Computed values

RuCoAl2 in P4/mmm, (110) surface, 4.1 Å film / DFT-PBEsol / surface energy γ 2.5 J/m²
wurtzite GaSb in P63mc, (11-20) surface, 6.5 Å film / DFT-PBEsol / surface energy γ 0.5 J/m²
MgPb in Pmma, (100) surface, 16.0 Å film / SevenNet-0 (machine-learned potential) / surface energy γ 0.3 J/m²
rock-salt PbTe (001) surface, thickness t = 12.9 Å / PW91 (remark: doubtful: it includes the strain energy of another functional's geometry) / surface energy γ 0.2 J/m²
monoclinic O4TaY (100) surface in P2_1, thickness t = 10.2 Å / DFT-PBEsol / surface energy γ 1.2 J/m²
trigonal Al2Cu (10-10) surface in P-3m1, thickness t = 10.0 Å / EAM (force field) / surface energy γ 1.2 J/m²
orthorhombic CoCuNi2 (110) surface in Pmm2, thickness t = 4.0 Å / MACE-MPA-0 (machine-learned potential) / surface energy γ 1.8 J/m²
tetragonal CN2Nb2Ti (110) surface in I4mm, thickness t = 8.8 Å / DFT-PBE / surface energy γ 1.2 J/m²
β-Ge3N4 in P63/m, (0001) surface, 6.2 Å film / DFT-PBE / surface energy γ 1.9 J/m²
RbCuBr3 in Pbcn, (010) surface, 18.3 Å film / DFT-r2SCAN (remark: not the ground state; doubtful: it includes the strain energy of another functional's geometry) / surface energy γ 0.1 J/m²
In3GaN4 in R3m, (11-20) surface, 8.6 Å film / DFT-r2SCAN (remark: doubtful: it includes the strain energy of another functional's geometry) / surface energy γ 1.5 J/m²
tetragonal Al4CuRu (100) surface in P4/nmm, thickness t = 6.2 Å / DFT-PBE / surface energy γ 1.3 J/m²
trigonal ordered In0.5Ga0.5Sb (11-20) surface in P3m1, thickness t = 8.9 Å / PET-MAD-S 1.6+D3(BJ) (machine-learned potential) / surface energy γ 0.5 J/m²
face-centered cubic Co (001) surface, thickness t = 15.8 Å / MACE-MPA-0 (machine-learned potential) / surface energy γ 2.6 J/m² [experiment: Co (Fm-3m): mean surface energy = 2.282 J/m² (high temperature, near melting point)]
delafossite CoO2Pt (11-20) surface, thickness t = 7.0 Å / DFT-PBEsol / surface energy γ 1.9 J/m²
rhombohedral ordered In0.4Ga0.6As0.8Sb0.2 (11-20) surface in R3m, thickness t = 8.4 Å / DFT-PBEsol / surface energy γ 0.5 J/m²
V in Im-3m, (110) surface, 4.2 Å film / DFT-r2SCAN (remark: doubtful: it includes the strain energy of another functional's geometry) / surface energy γ 2.7 J/m² [experiment: V (bcc, Im-3m): mean surface energy = 2.5 J/m²]
W2MoSi6 in Fmmm, (100) surface, 6.8 Å film / DFT-PBE / surface energy γ 2.2 J/m²
orthorhombic ordered Ba0.5Sr0.5 (010) surface in Cmmm, thickness t = 16.8 Å / MACE-MPA-0 (machine-learned potential) / surface energy γ 0.3 J/m²
orthorhombic ordered Hf0.5Ti0.5N (010) surface in Pmmn, thickness t = 4.4 Å / DFT-PBEsol / surface energy γ 1.6 J/m²
orthorhombic Mo2Si6W (001) surface in C222, thickness t = 6.6 Å / DFT-r2SCAN (remark: doubtful: it includes the strain energy of another functional's geometry) / surface energy γ 2.1 J/m²
C40 NbSi2 (0001) surface, thickness t = 6.6 Å / PET-MAD-S 1.6 (machine-learned potential) / surface energy γ 2.3 J/m²
rhombohedral Ca2N (10-11) surface in R-3m, thickness t = 9.1 Å / MACE-MPA-0 (machine-learned potential) / surface energy γ 0.6 J/m²
KNaI2 in R-3m, (11-20) surface, 4.7 Å film / DFT-PBEsol / surface energy γ 0.2 J/m²
trigonal ordered Cd0.75Zn0.25Se0.5Te0.5 (11-20) surface in P3m1, thickness t = 11.1 Å / DFT-r2SCAN (remark: doubtful: it includes the strain energy of another functional's geometry) / surface energy γ 0.2 J/m²
α-Zr (11-20) surface in P6_3/mmc, thickness t = 4.8 Å / PET-OMAD-S (machine-learned potential) / surface energy γ 1.7 J/m² [experiment: Zr (α (hcp), P63/mmc): mean surface energy = 1.9 J/m²]
alpha-cristobalite GeO2 in P41212, (001) surface, 18.0 Å film / DFT-r2SCAN / surface energy γ 1.7 J/m²
orthorhombic CaSe4Zn3 (010) surface in Amm2, thickness t = 15.2 Å / DFT-PBE / surface energy γ 0.8 J/m²
Ga2BAs3 in Imm2, (100) surface, 5.7 Å film / PET-OMat-S (machine-learned potential) / surface energy γ 0.6 J/m²
hexagonal MoOs (11-20) surface in P-6m2, thickness t = 5.5 Å / PET-OMAD-S (machine-learned potential) / surface energy γ 3.1 J/m²
In in I4/mmm, (101) surface, 16.2 Å film / MACE-MPA-0 (machine-learned potential) (remark: doubtful) / surface energy γ 0.3 J/m² [experiment: In (I4/mmm): mean surface energy = 0.63 J/m² (generally measured just below the melting point)]
trigonal ordered In0.5Ga0.5N (11-20) surface in P3m1, thickness t = 6.7 Å / PET-OMat-S (machine-learned potential) / surface energy γ 1.2 J/m²